According to PBE0, niobium(V) iodide (space group P-1) has a formation energy of -0.53 eV per atom. Measurements on NbI5 (phase not stated) find a formation enthalpy of -268.6 kJ/mol, or -0.464 eV/atom (298 K).